Computed values

[rev-vdW-DF2] the reaction HCHO* → CH2* + O* on Si-terminated TaSi2(10-12) (remark: not checked against measurements; the surface itself rearranges): reaction energy (each species adsorbed separately) = -1.33 eV
[optB88-vdW//r²SCAN+rVV10] Cu (111), bare, reaction Ru(chd)(CO)3 → RuC8H7O2* + H* + CO* (in which further bonds part too; Ru(chd)(CO)3 = tricarbonyl(1,3-cyclohexadiene)ruthenium), surface cell area 0.88 nm² (remark: not checked against measurements; other bonds change too): reaction energy (from the separated reactants to the adsorbed products) = -0.66 eV
[r²SCAN+rVV10//rev-vdW-DF2] reaction SiCl4* → SiCl3* + Cl* on Si-terminated tetragonal MoSi2(112) precovered with 3.2 CH per nm², supercell area of 1.24 nm² (remark: not checked against measurements): reaction energy (each species adsorbed separately) = -1.90 eV
[optB88-vdW//rev-vdW-DF2] reaction Ta(CO)* → Ta* + CO* on Al-terminated Al3Ta(110) (remark: this method puts whole depositions too far uphill): reaction energy (each species adsorbed separately) = 1.28 eV
[RPBE//r²SCAN+rVV10] Ge monolayer on Si(001)-(2×1), bare except at the reaction site, reaction SiHCl* → Si* + HCl(g) (elimination from an adsorbed fragment; the group's Cl leaves with one of its own H atoms) bridging the two atoms of one dimer (Ge and Ge), 2.36 nm² supercell (remark: not checked against measurements): reaction energy (to the separated products) = 1.75 eV, reaction energy (to the adsorbed products, before desorption) = 1.76 eV, desorption energy of the gaseous product = -0.01 eV
[optB88-vdW//r²SCAN+rVV10] wz-CoO(0001) with 5.7 bridging OH nm⁻², as a model of the native oxide on cobalt, reaction [C5H7O2]* + Ru(tmm)(CO)3 → [C5H7O2]Ru(tmm)(CO)2* + CO (Ru(tmm)(CO)3 = tricarbonyl(trimethylenemethane)ruthenium) at a full inhibitor layer of acetylacetone (enol) (bound by Hacac + OH* → C5H7O2* + H2O; 2.8 per nm²), less one molecule per cell,, surface cell area 1.40 nm² (remark: not checked against measurements; other bonds change too; this method nearly closes the oxide's gap): reaction energy (from the separated reactants to the adsorbed products) = 1.04 eV, reaction energy (from the separated reactants to the separated products) = 1.29 eV
[ωB97M-V//r²SCAN+rVV10] methylated amorphous SiO2 with 2.8 × 10¹⁴ Si-CH3/cm² and 1.4 × 10¹⁴ OH/cm² (SiOCH model), reaction Co(CO)3(NO) → Co(CO)2(NO)* + CO, surface cell area 1.45 nm² (remark: not checked against measurements; its electronic state is in doubt; one patch of a glass that a learned potential made; the slab may have a lower form): reaction energy (from the separated reactants to the adsorbed products) = 0.29 eV, reaction energy (from the separated reactants to the separated products) = 0.64 eV, desorption energy of the gaseous product = 0.35 eV
[optB88-vdW//r²SCAN+rVV10] amorphous HfO2 with 6.7 OH per nm², reaction Ru(tmm)(CO)3 → Ru(tmm)(CO)2* + CO (Ru(tmm)(CO)3 = tricarbonyl(trimethylenemethane)ruthenium) at a full inhibitor layer of bis(dimethylamino)dimethylsilane (bound by SiMe2(NMe2)2 + H* → SiC4H12N* + C2H7N; 1.7 per nm²), less one molecule per cell,, 1.19 nm² cell (remark: not checked against measurements; one patch of a glass that a learned potential made): reaction energy (from the separated reactants to the adsorbed products) = -0.19 eV, reaction energy (from the separated reactants to the separated products) = 0.33 eV